crystal & symmetry & case & theory & remark & result \\
\hline
corundum (Al$_{2}$O$_{3}$) & - & oxygen-vacancy-assisted migration of oxygen-site fluorine, path: the lowest for long-range travel, charge +3 & HSE06 hybrid DFT & the pair may not be bound; a rival form or path lies close; not checked against measurements & migration volume ΔV$_{m}$ = ∂E$_{m}$/∂P 2.0 Å3; slope of migration energy vs. tensile biaxial strain in the (001) plane -81 meV/%; lowest (signed) strain coefficient of the migration energy among orientations, under uniaxial tension along [100] -64 meV/%; largest (most positive) strain coefficient of the migration energy among orientations, under uniaxial tension along [100] 12 meV/% \\
gas-phase dissociative electron attachment e⁻ + SbCl2(NHMe) → SbCl(NHMe)⁻ + Cl & - & - & r²SCAN-D4//ωB97X-D3(BJ) & not checked against measurements & thermochemical threshold at 0 K 2.11 eV \\
gas-phase reaction SnMe3(OSiMe3) → SnMe3 + OSiMe3 & - & - & ωB97M(2)//PBE0-D3(BJ) & not checked against measurements & bond dissociation enthalpy, ΔH_298 430.8 kJ mol⁻¹ \\
β-Ga2O3 & C2/m & C on O's site, charge -1, at a 3-fold site of O, Cs symmetry, local vibrational mode: the 2nd highest of 2 & r2SCAN meta-GGA & its lab check passed, but had no case like this & harmonic vibrational frequency 859 1/cm; harmonic wavenumber ν̃ with the defect's carbon-12 atom replaced by carbon-13 829 1/cm \\
ligand-to-surface H transfer converting Ti(CH$_{3}$CH(CH$_{2}$)CH$_{3}$)Cl$_{3}$* to Ti(CH$_{3}$C(CH$_{2}$)CH$_{3}$)Cl$_{3}$* + H* on Al$_{3}$Ti(110) (Al-terminated) & - & - & rev-vdW-DF2 & this method missed its lab check; further bonds break past the saddle & reaction barrier measured from the adsorbed reactant 0.74 eV \\
AlN(10-10), with one NH2 on each top Al and one H on each top N & - & reaction N-AlMeCl* + NH2 → N-AlCl(CH2)* + NH3 (hydrogen abstraction by a radical; following N-H* + AlMe2Cl → N-AlMeCl* + CH4; the grafted Al is bonded to one N and one NH2 of the surface), 0.93 nm² cell & transition-state theory on r²SCAN+rVV10 & not checked against measurements & base-10 logarithm of the forward reaction rate (s⁻¹ per vacant site) for the gaseous reactant at 1 Torr and 100 °C 4.1; base-10 logarithm of the forward reaction rate (s⁻¹ per vacant site) for the gaseous reactant at 1 Torr and 200 °C 3.8; base-10 logarithm of the forward reaction rate (s⁻¹ per vacant site) for the gaseous reactant at 1 Torr and 300 °C 3.7; base-10 logarithm of the forward reaction rate (s⁻¹ per vacant site) for the gaseous reactant at 1 Torr and 400 °C 3.6; log10 of the rate constant (s⁻¹) for reaction from the adsorbed state at 100 °C 10.2; log10 of the rate constant (s⁻¹) for reaction from the adsorbed state at 200 °C 10.3 \\
diamond cubic Si & - & In$_{\mathrm{Si}}$-F$_{\mathrm{i}}$ complex, 0 charge state, slightly distorted from Cs to C1 symmetry & r2SCAN meta-GGA & - & defect bond length d_F-Si from a single-k-point calculation in the 64-site supercell 1.655 Å; net μ$_{spin}$ 0 μ_B \\
glassy InGaZnO$_{4}$ & - & O atom (bonded to 1 Ga and 3 Zn; 3.24 Å from the defect) at an O vacancy holding two H (charge +2; as one H on metal and a hydroxyl; the missing O was bonded to 3 In and 1 Zn; nearest metals In at 2.0 Å, In at 2.3 Å, In at 2.4 Å, Zn at 2.4 Å and Zn at 3.0 Å) & LAK on r²SCAN geometries & such values missed their lab check; a learned potential made the glass & C_Q(¹⁷O) -2.24 MHz \\
reaction Ir(EtCp)(cod)(g) + 30 H2O(g) → Ir(s) + 15 CO2(g) + 81/2 H2(g) & - & cod: 1,5-cyclooctadiene & CCSD(T) with measured sublimation enthalpies & - & Δ$_{r}$H(298 K) 13.55 eV \\
TiN & No. 225 & tensile axis [100], superimposed isotropic tension held at 2 GPa, remaining stresses relaxed, with the hydrostatically expanded crystal as the stress and strain reference & RPBE & not checked against measurements; in r2SCAN an instability sets in before the peak & ideal strength in tension (first peak of the true stress vs. strain curve) 26.9 GPa; nominal tensile strain at the stress maximum 12.5 % \\
gaseous SiCp & - & name: (cyclopentadienyl)silicon & ωB97M-V//ωB97X-D3(BJ) & - & Si 3p character of the orbital vacated on vertical ionization 73 %; C 2p character of the orbital vacated on vertical ionization 24 %; RMS radius of the orbital vacated by vertical ionization 2.0 Å \\
γ-TiAl & No. 123 & - & RPBE + Boltzmann transport with electron-phonon scattering & the same calculation in r2SCAN missed its lab check & electron-phonon resistivity at 295 K along [100] 16.5 μΩ·cm; c-axis phonon-limited resistivity at 295 K 29.7 μΩ·cm; phonon-limited electrical resistivity at 295 K from the direction-averaged conductivity 19.4 μΩ·cm; EMFP at 295 K (ρλ product / phonon-limited resistivity) 4.62 nm \\
bare (110) surface of rutile TiO$_{2}$ & - & surface Ti atom (bonded to 6 O; 1.1 Å below the surface's top heavy atom; one of 6 alike) & HSE06 ΔSCF on r²SCAN+rVV10 geometries & its calibration, in a metal, may not carry over; less sure for a transition metal in a compound & Ti 2p3/2 photoelectron peak position on a vacuum-referenced binding-energy scale calibrated with one experimental line 463.44 eV \\
alpha-Ge & - & C$_{\mathrm{i}}$, overall spin moment 1 μB when the defect charge is +1, 0 μB when it is 0 & DD-r²SCAN + one-dimensional multiphonon theory with HSE06 coupling & the spin is unsure; from an extrapolated curve; such values missed their lab check badly, and real capture can be far faster & direct multiphonon hole capture cross-section at 300 K, charge state 0 5.7e-15 cm² \\
the reaction AlClI* → AlI* + Cl* on Al/Co-terminated CoAl(110) & - & - & harmonic transition-state theory on r²SCAN+rVV10//rev-vdW-DF2 & the same calculation in rev-vdW-DF2 missed its lab check on barriers; a bond is so stretched that an adsorbate may be little more than its pieces; the barrier may be far too high, as the path may not begin at the reactant's lowest pose; the slab's lower magnetic state isn't used & log10 of the forward rate constant in s⁻¹ at 200 °C 1.0; log10 of the forward rate constant in s⁻¹ at 300 °C 3.0; log10 of the forward rate constant in s⁻¹ at 400 °C 4.4 \\
hydroxylated monoclinic HfO2(-111), with 2.3 terminal OH and 2.3 bridging OH per nm² & - & reaction Ru(chd)(CO)3 → Ru(chd)(CO)2* + CO (neutral ligand's displacement; chd = 1,3-cyclohexadiene), 1.31 nm² cell & transition-state theory on r²SCAN+rVV10 & not checked against measurements & log10 of the rate constant in s⁻¹ from the adsorbed state at 100 °C -3.3; log10 of the rate constant in s⁻¹ from the adsorbed state at 200 °C 0.3; log10 of the rate constant in s⁻¹ from the adsorbed state at 300 °C 2.7; log10 of the rate constant in s⁻¹ from the adsorbed state at 400 °C 4.3 \\